DFT-PBEsol predicts that a (001)-oriented film of PdSr2O3 (about 13 Å thick, with lead in place of the outermost strontium) (remark: doubtful) has a work function of 3.78 eV.